DFT results

DFT-r2SCAN predicts that an O atom (bonded to 2 Ga and 1 Zn at 1.81 to 1.99 Å) in non-crystalline Ga-Zn oxide of metal composition Ga:Zn = 1:1 (defect-free, quenched sample 2) (remark: such values missed their lab check; a learned potential made the glass) has a C_Q (e²qQ/h) of ¹⁷O of 6.07 MHz and an EFG asymmetry parameter η of 0.35.
optB88-vdW//rev-vdW-DF2 gives Al(CH3CH(CH2)CH3)2(CH3) adsorbed on Al-terminated Al3Ta(110) (remark: the same calculation in rev-vdW-DF2 missed its lab check on binding energies; a bond is so stretched that an adsorbate may be little more than its pieces) a harmonic Gibbs free energy of adsorption at 10 Pa and 200 °C of 0.04 eV, a harmonic Gibbs free energy of adsorption at 10 Pa and 300 °C of 0.35 eV and a harmonic Gibbs free energy of adsorption at 10 Pa and 400 °C of 0.67 eV.
LAK on r2SCAN geometries gives an H atom (neighbours Ga at 1.62 Å (which has 3 O), In at 2.02 Å (5 O); nearest O at 2.56 and 2.67 Å) at an O vacancy holding one H (charge +1; as H on metal; the missing O was bonded to 1 In and 2 Ga; nearest metals Ga at 1.8 Å, In at 2.0 Å, Ga at 2.7 Å, Zn at 3.2 Å and In at 3.3 Å) in a-In–Ga–Zn–O with cation ratio In:Ga:Zn = 2:1:1 (remark: such values missed their lab check, which had only other elements; a learned potential made the glass) a ²H NMR quadrupolar coupling parameter C_Q of 0.073 MHz and an EFG asymmetry parameter η of 0.25.
ωB97X-D3(BJ) predicts that gaseous SnMe(CF3)⁺ (doublet, cation of: methyl(trifluoromethyl)tin) has a shortest centre–ligand Sn–C bond distance of 2.131 Å, a maximum centre-to-ligand Sn–C distance of 2.271 Å and a bond angle ∠(C–Sn–C) of 112 degrees.
LAK on r2SCAN geometries gives an In atom (bonded to 4 O; 3.60 Å from the defect) at an O vacancy holding one H (charge +1; as H on metal; the missing O was bonded to 1 Ga and 2 Zn; nearest metals Ga at 1.8 Å, Zn at 2.0 Å, Zn at 2.3 Å, Zn at 2.9 Å and Zn at 3.2 Å) in a-In–Ga–Zn–O with cation ratio In:Ga:Zn = 5:1:3 (remark: such values missed their lab check, which had only other elements; a learned potential made the glass) a ¹¹⁵In NMR quadrupolar coupling parameter C_Q of -294 MHz.
HISS gives O vacancy with added F near the amorphous HfO$_2$/amorphous In$_3$GaZn$_2$O$_8$ interface (2.9 Å into the amorphous In3GaZn2O8 from interface 1) (remark: one site in one model; not checked against measurements) a binding energy with respect to atomic F (positive = exothermic binding), q = +1 → +1 of 5.60 eV and a F binding energy with E$_F$ at the conduction band edge of a-In$_3$GaZn$_2$O$_8$ (free-atom reference, positive = bound) of 5.34 eV.
HSE06 ΔSCF predicts that a Ga atom (bonded to 3 O at 1.93 to 2.09 Å and 2 As at 2.58 to 2.64 Å; 0.1 Å into the GaAs from the interface) in a stack of Al2O3 on Ga-terminated GaAs(001) (remark: atoms' shifts narrowly missed their lab check; one small model of the interface) has a Ga 2p binding energy shift relative to the average inside the GaAs layer of 0.60 eV.
B2GP-PLYP-D3(BJ)//ωB97X-D3(BJ) predicts that the reaction CHFClI(g) + e⁻ → CHFCl⁺(g) + I⁻(g) + e⁻ (remark: not checked against measurements) has a thermochemical threshold E$_{th}$(0 K) of 7.50 eV.
DFT-r2SCAN predicts that an O atom (bonded to 1 In, 1 Ga and 1 Zn; 2.72 Å from the defect) at interstitial H (charge -1; as H on metal; nearest metals Zn at 1.7 Å, In at 2.0 Å, In at 2.6 Å, Zn at 3.0 Å and Ga at 3.1 Å) in a-In–Ga–Zn–O with cation ratio In:Ga:Zn = 1:2:1 (remark: such values missed their lab check; a learned potential made the glass; usually not the lowest form at this charge) has a C_Q (e²qQ/h) of ¹⁷O of 5.35 MHz and an EFG asymmetry parameter η of 0.42.
PBEsol ΔSCF on r2SCAN geometries gives a H–F defect pair (H$_\text{i}$–F$_\text{i}$) in c-In$_2$O$_3$ (charge 0, atom: O with 1 H at 0.98 Å, 3 In at 2.13 to 2.25 Å, 1 F at 2.51 Å and 2 O at 2.64 to 2.65 Å, 1.0 Å from the defect) (remark: such values missed their lab check) a ΔE$_B$(O 1s) relative to the perfect crystal of 1.37 eV.
PBE0-D3(BJ) predicts that the gas-phase reaction La(OiPr)3 + H2O → La(OH)(OiPr)2 + iPrOH (remark: not checked against measurements) has an enthalpy of reaction at 298 K of 10.8 kJ/mol and a reaction entropy at 298 K and 1 bar of 34 J/(mol K).
PBEsol ΔSCF on r2SCAN+rVV10 geometries gives a surface Al atom (bonded to 3 N, and to N of the adsorbate; level with the adsorbate-free surface's top heavy atom) beside intact adsorbed HNMe2 on bare AlN(10-10) (coverage 1.08 per nm²) (remark: its lab check passed, but had no case like this; its calibration, in a metal, may not carry over) an Al 2p3/2 core ionization energy (relative to the vacuum level of the surface with no adsorbate, calibrated using one experimental peak) of 77.70 eV.